Calculated properties

monoclinic hafnium dioxide [P2₁/c], Pd substitutional on Hf, +1 charge state, S = 1/2, symmetry close to C1 by r2SCAN on HSE06 geometries -> net spin on all the Hf atoms -0.03 electrons, net spin on all the O atoms 0.93 electrons, net spin on all the Pd atoms 0.10 electrons
(010)-oriented freestanding β-Ga₂O₃ (C2/m) film 10 cation layers thick, indices based on a 12.2 × 3.0 × 5.8 Å unit cell, Cl substituted for 2 O per 69 Å² on each face, 2 Cl per O removed by r2SCAN+rVV10 (remark: not checked against measurements) -> spacing between cation layers 1 and 2 (counted from the surface, mean of both faces) 1.744 Å, spacing between cation layers 2 and 3 (counted from the surface, mean of both faces) 1.430 Å, spacing between cation layers 3 and 4 (counted from the surface, mean of both faces) 1.585 Å, spacing between cation layers 4 and 5 (counted from the surface, mean of both faces) 1.483 Å, spacing between cation layers 5 and 6 (counted from the surface, mean of both faces) 1.553 Å